Computed values

harmonic transition-state theory on r2SCAN+rVV10//rev-vdW-DF2 run on Rh(hfac)(CO)2* → Rh(hfac)(CO)* + CO* on Rh(111) with 7.6 O atoms nm⁻² preadsorbed, 1.57 nm² cell, hfac: hexafluoroacetylacetonate (remark: the same calculation in rev-vdW-DF2 missed its lab check on clean surfaces' barriers; the layer has a lower arrangement that the search missed; the layer rearranges into a higher form than its reference, and a lower one may exist; the search may have missed a lower arrangement of the layer; the slab's lower magnetic state isn't used; may be too fast, as any rise to the separated fragments isn't counted) finished: log10 of the unblocked reaction probability per gas-surface encounter at 300 °C (no blocking by the layer) = 0.0
harmonic transition-state theory on r2SCAN+rVV10//rev-vdW-DF2 run on surface reaction CH3CH2OH* → CH3CH2O* + H* on the (0001) face of ruthenium at an initial methylcyclopentadienyl (MeCp) coverage of 1.9 nm⁻², 1.59 nm² cell (remark: the same calculation in rev-vdW-DF2 missed its lab check on clean surfaces' barriers; any barrier to entering the layer is left out) finished: log10 of the unblocked reaction probability per gas-surface encounter at 300 °C (no blocking by the layer) = -0.1
harmonic transition-state theory on rev-vdW-DF2 run on surface reaction CH3CH2OH* → CH3CHOH* + H* on the (111) face of iridium at an initial methylcyclopentadienyl (MeCp) coverage of 1.9 nm⁻², 1.61 nm² cell (remark: this method missed its lab check on clean surfaces' barriers; any barrier to entering the layer is left out) finished: log10 of the unblocked reaction probability per gas-surface encounter at 300 °C (no blocking by the layer) = -3.2
harmonic transition-state theory on RPBE//rev-vdW-DF2 run on dissociation step *SiH(CH3)3 → *SiH(CH3)2 + *CH3 on Si/Mo(110) with 10.7 Si atoms per nm² already on the surface, 1.12 nm² cell (remark: may be too fast, as any rise to the separated fragments isn't counted) finished: reactive sticking coefficient at 300 °C (log10) = -19.5
harmonic transition-state theory on r2SCAN+rVV10//rev-vdW-DF2 run on surface reaction SiH3CH3* → SiH2CH3* + H* on silicon-terminated CoSi2(111) precovered with 1.8 PF3/nm², 1.12 nm² cell (remark: the same calculation in rev-vdW-DF2 missed its lab check on clean surfaces' barriers; any barrier to entering the layer is left out) finished: log10 of the unblocked reaction probability per gas-surface encounter at 300 °C (no blocking by the layer) = -3.1
harmonic transition-state theory on RPBE//rev-vdW-DF2 run on the reaction Sc(acac)3* → Sc(acac)2* + acac* on Al/Sc-terminated Al3Sc(111) precovered with 1.5 acac per nm², 2.03 nm² cell, acac: acetylacetonate (remark: the saddle has no imaginary mode on a rigid slab; DFT didn't follow the whole path; may be too fast, as any rise to the separated fragments isn't counted) finished: log10 of the unblocked reaction probability per gas-surface encounter at 300 °C (no blocking by the layer) = -29.2
harmonic transition-state theory on RPBE//rev-vdW-DF2 run on decomposition of AlH(CH3)2* to Al(CH3)2* + H* on Al/Ni-terminated NiAl(110) preloaded with 3.0 (EtCp)/nm², 1.64 nm² cell (remark: the layer rearranges into a higher form than its reference, and a lower one may exist; any barrier to entering the layer is left out) finished: log10 of the unblocked reaction probability per gas-surface encounter at 300 °C (no blocking by the layer) = -3.6
harmonic transition-state theory on optB88-vdW//rev-vdW-DF2 run on surface reaction NbF5* → NbF4* + F* on silicon-terminated NbSi2(10-12) precovered with 6.5 CH3/nm², 1.53 nm² cell (remark: the same calculation in rev-vdW-DF2 missed its lab check on clean surfaces' barriers; the surface itself rearranges; the layer rearranges into a higher form than its reference, and a lower one may exist; may include a further rebuilding of the surface; only an estimate, as no saddle converged; may be too fast, as any rise to the separated fragments isn't counted) finished: log10 of the unblocked reaction probability per gas-surface encounter at 300 °C (no blocking by the layer) = -9.4
harmonic transition-state theory on RPBE//rev-vdW-DF2 run on reaction AlH3(N(CH3)3)* → AlH3* + N(CH3)3* on Al-terminated γ-TiAl(110) precovered with 8.8 Cl per nm², 1.37 nm² cell (remark: the layer has a lower arrangement that the search missed; the surface itself rearranges; counts from the reactant's rearranged layer; the search may have missed a lower arrangement of the layer; may include a further rebuilding of the surface; the layer is metastable; only an estimate, as no saddle converged; may be too fast, as any rise to the separated fragments isn't counted) finished: log10 of the unblocked reaction probability per gas-surface encounter at 300 °C (no blocking by the layer) = -5.9
harmonic transition-state theory on RPBE//rev-vdW-DF2 run on the reaction Si2H6* → SiH3SiH2* + H* on Si-terminated TaSi2(10-12) precovered with 6.5 I per nm², 1.53 nm² cell (remark: the surface itself rearranges; the layer rearranges into a higher form than its reference, and a lower one may exist; the search may have missed a lower arrangement of the layer; any barrier to entering the layer is left out) finished: log10 of the unblocked reaction probability per gas-surface encounter at 300 °C (no blocking by the layer) = -23.2
harmonic transition-state theory on rev-vdW-DF2 run on reaction RuCp2* → Ru(Cp)* + (Cp)* on Al-terminated RuAl(100) precovered with 16.1 H per nm², 1.61 nm² cell (remark: this method missed its lab check on clean surfaces' barriers; any barrier to entering the layer is left out; the saddle is mainly another motion than the bond's breaking; may be too fast, as any rise to the separated fragments isn't counted) finished: log10 of the unblocked reaction probability per gas-surface encounter at 300 °C (no blocking by the layer) = -1.4
harmonic transition-state theory on RPBE//rev-vdW-DF2 run on the reaction MoO2Br2* → MoO2Br* + Br* on Si-terminated Mo3Si(110) precovered with 3.7 N(CH3)2 per nm², 1.35 nm² cell (remark: the barrier may be too high, as the path starts above the reactants' lowest state; the layer rearranges into a higher form than its reference, and a lower one may exist; the search may have missed a lower arrangement of the layer; may be too fast, as any rise to the separated fragments isn't counted) finished: log10 of the unblocked reaction probability per gas-surface encounter at 300 °C (no blocking by the layer) = -13.2